formula	symmetry	method	density [g/cm³]	energy above competing phases [meV/atom]	cohesive energy [eV/atom]	states at Fermi level [per eV per atom]
PaCo	Cmcm	r2SCAN	13.16	-9	5.75	1.07
TaTe4	P4/mcc	r²SCAN+rVV10	7.80	17	3.95	0.28